Hf<sub>2</sub>S<sub>3</sub>Se (P2<sub>1</sub>/m, monoclinic), 2D sheet, 2 ML by HSE06+D3 → cleavage energy 0.3 J/m2
RuPt<sub>4</sub>Pd (P4/mmm, tetragonal), neutral Pd-site vacancy, simulation box of 54 atoms by HSE06 → electronic DOS in a window of about ±0.4 eV centered on the Fermi energy 0.923 states/eV per atom
MnAl<sub>5</sub> (P-62m, hexagonal), (10-10) surface, film thickness 8.1 Å by r2SCAN → specific surface energy 1.4 J/m2
Sr<sub>2</sub>Pt<sub>2</sub>Al<sub>3</sub> (C2/m, monoclinic), (1 0 0) surface, film thickness 4.9 Å by r2SCAN (remark: doubtful) → vacuum work function 2.3 eV
Rb<sub>3</sub>LaCl<sub>6</sub> (C2/m, monoclinic), (0 1 0) surface, film thickness 8.0 Å by r2SCAN → electron affinity χ 1.7 eV
WMoPt4, (110) film, about 8 Å thick, with V for the outermost Mo by HSE12s → electronic DOS in a window of about ±0.2 eV centered on the Fermi energy 0.591 states/eV per atom
PdAuBi<sub>4</sub> (P2<sub>1</sub>/c, monoclinic), (0 0 1) surface, film thickness 10.2 Å by vdW-DF2 (remark: doubtful: it includes the strain energy of another functional's geometry) → specific surface energy 0.4 J/m2
TeSe<sub>5</sub> (C2, monoclinic), (1 0 0) surface, film thickness 5.3 Å by PBEsol → electron affinity χ 5.4 eV
InGa5P6 (P2), neutral In-on-Ga antisite (site 1 of 3), 24-atom cell, from the pure elements by PBEsol → E<sub>form</sub> 0.6 eV
Ni5Pt4 (I4/mmm) by MS-B86bl → electronic DOS in a window of about ±0.4 eV centered on the Fermi energy 1.153 states/eV per atom, spin polarisation near the Fermi level -47.17 %, largest atomic spin magnetic moment 0.902 μB
AuAlS<sub>2</sub> (C2/c, monoclinic) by PET-MAD-S 1.6 (machine-learned potential) (remark: without LO-TO splitting) → top zone-centre optical mode 462 cm-1
Hf2FeIr2CuGa2 (P-4m2), Zr substituting for Hf, 25% Zr by rVV10 → electronic DOS in a window of about ±0.4 eV centered on the Fermi energy 0.459 states/eV per atom, spin polarisation near the Fermi level 27.59 %